crystal; symmetry; functional; minimum optical phonon frequency ω_min at the Γ point (imaginary modes negative) [cm⁻¹]
Cu2 Rh1 Se4; P2/m; PET-OMat-S (machine-learned potential); 71.82